Computed values

Formula; System; Theory; Remark; O 1s BE shift (initial state only) vs. mean O BE of the defect-free film [eV]; O 1s BE shift (initial state only, same atom, defective minus pristine) [eV]
amorphous InGaZnO4 of low density (5.53 g/cm³); "O atom (bonded to 2 In and 1 Zn; 2.79 Å from the defect) at interstitial H (charge -1; as H on metal; nearest metals Ga at 1.7 Å, Zn at 1.8 Å, Zn at 2.1 Å, Zn at 3.3 Å and Ga at 3.7 Å)"; r2SCAN; "not checked against measurements; a learned potential made the glass; usually not the lowest form at this charge; includes a lasting rearrangement of the glass; without the cell's charged background, about 0.2 eV higher per unit of positive charge; with the core hole its sign may differ"; -0.40; -0.27